Calculated properties

[r2SCAN meta-GGA] BaSrMgAs2 (Cmc2_1, no. 36): enthalpy of formation = -1.30 eV/atom
[LAK] δ-elemental chromium, substitutional Pd (12-fold site), 1 of 32 replaced: electronic density of states near the Fermi level (within about 0.4 eV) = 0.733 states/eV per atom